{"compound": "ordered PbS₀.₈Se₀.₂", "space_group": "I4/mmm, #139", "system": "(110) slab, film thickness 8.8 Å", "method": "r2SCAN", "theoretical E_g^dir [eV]": 1.029}
{"compound": "FeB-type TiSi", "space_group": "Pnma", "method": "rVV10", "density of states within about 0.2 eV of the Fermi energy [states/eV per atom]": 0.314}
{"compound": "ordered Ba₀.₅Sr₀.₅O", "space_group": "P4/mmm, #123", "system": "(110) slab, film thickness 10.9 Å", "method": "WC", "valence band maximum below the vacuum level [eV]": 2.49}
{"compound": "W-Mo compound W₂Mo", "space_group": "Cmmm, #65", "system": "(010) slab, film thickness 4.8 Å", "method": "r2SCAN", "density of states within about 0.2 eV of the Fermi energy [states/eV per atom]": 1.848}
{"compound": "CdSiBi₂", "space_group": "I-42d, #122", "method": "PBE", "theoretical E_g [eV]": 0.00}
{"compound": "rutile (titanium dioxide)", "method": "PBE", "average high-frequency dielectric constant": 7.928, "direction-averaged n(0)": 2.816, "lab value": "electronic permittivity 7.37 (rutile, weighted mean over directions), refractive index 2.616 (rutile, at 589 nm, lower of two principal indices)"}
{"compound": "Cd₃Se₂Te", "space_group": "Cmc2₁, #36", "system": "neutral Se antisite on the Cd site (next to 3 Se and 1 Te), 36-atom supercell, elemental reference states", "method": "r2SCAN", "E_f [eV]": 2.89}
{"compound": "titanium niobium boride TiNbB₂", "space_group": "Pmn2₁, #31", "system": "(100) slab, film thickness 4.6 Å", "method": "PET-MAD-S 1.6 (machine-learned potential)", "surface energy per unit area [J m⁻²]": 3.43}
{"compound": "Sb2STe2", "system": "sheet", "method": "PBEsol", "theoretical maximum bandgap in the neighbourhood of the Fermi energy [eV]": 0.862, "theoretical E_LUMO − E_HOMO [eV]": 0.862}
{"compound": "ordered Hf₀.₅Ti₀.₅O₂", "space_group": "Pmc2₁, #26", "system": "Ti-site Nb, 1 of 4 replaced", "method": "PBEsol", "unit-cell edge length a [Å]": 3.903, "b-axis lattice constant [Å]": 9.283, "cell parameter along the c axis [Å]": 6.225, "mean dopant–neighbour distance over the 5 closest atoms [Å]": 1.942, "relative variation of the volume per atom [%]": 2.782}
{"compound": "MgCdAl4O8", "space_group": "F-43m", "method": "PBEsol", "cell volume per atom [Å³ per atom]": 10.1}
{"compound": "barium indium oxide Ba₃In₂O₆", "space_group": "I4/mmm, #139", "system": "(101) slab, film thickness 4.1 Å", "method": "SevenNet-0+D3(BJ) (machine-learned potential)", "surface energy per unit area [J m⁻²]": 0.81}
{"compound": "beta-gallium oxide", "system": "(100) slab, film thickness 18.2 Å", "method": "PBE", "valence band maximum below the vacuum level [eV]": 7.03}
{"compound": "cesium rubidium platinum chloride CsRbPtCl₆", "space_group": "F-43m, #216", "method": "r2SCAN", "E_mix (ref. Cs₂PtCl₆ and Rb₂PtCl₆, both Fm-3m) [meV/atom]": 3.309}
{"compound": "Ba4Si5Ge3", "space_group": "C2", "method": "PBEsol", "cell volume per atom [Å³ per atom]": 25.8}
{"compound": "gallium aluminum phosphide GaAl₂P₃", "space_group": "P3m1, #156", "system": "(11-20) slab, film thickness 5.8 Å", "method": "PBEsol", "EA [eV]": 5.21}
{"compound": "As", "space_group": "Cmce", "system": "sheet, 3 layers", "method": "PBE+D3(BJ)", "cleavage energy E_cl [J m⁻²]": 0.68}
{"compound": "ordered Ga₀.₄Al₀.₆As", "system": "film with its surfaces parallel to the (100) planes, approximately 8 Å thick, {110} in cubic notation, with phosphorus replacing the outermost arsenic", "method": "PBE0@PBE", "valence band maximum below the vacuum level [eV]": 6.16}
{"compound": "rutile-type ruthenium dioxide", "system": "(100) slab, film thickness 6.7 Å", "method": "PBEsol", "work function Φ [eV]": 5.64, "lab value": "RuO2 (tetragonal, P42/mnm): work function 5.2 eV"}
{"compound": "W-Al compound WAl₁₂", "space_group": "Im-3, #204", "system": "neutral W antisite on the Al site, supercell of 26 atoms, under aluminum-rich conditions", "method": "PBE", "E_f [eV]": 2.00}
{"compound": "Ga2BSbP2", "space_group": "P1", "method": "LDA", "enthalpy of formation [eV/atom]": -0.13}
{"compound": "Rb₂SiBrI₅", "space_group": "I4mm, #107", "system": "(100) slab, film thickness 11.8 Å", "method": "r2SCAN", "valence band maximum below the vacuum level [eV]": 5.89}
{"compound": "monoclinic yttrium niobate", "system": "O-site N (4-fold site), 12.5% N substitution", "method": "r2SCAN", "unit-cell edge length a [Å]": 7.046, "b-axis lattice constant [Å]": 11.03, "cell parameter along the c axis [Å]": 5.056, "average distance from the dopant site to its nearest neighbor [Å]": 1.985, "relative variation of the volume per atom [%]": 1.371}
{"compound": "rutile magnesium fluoride", "system": "neutral F vacancy defect, 24-atom supercell", "method": "PBE", "average outward relaxation of the first-neighbor shell around the defect [Å]": 0.008, "maximum change in position of a host atom [Å]": 0.021}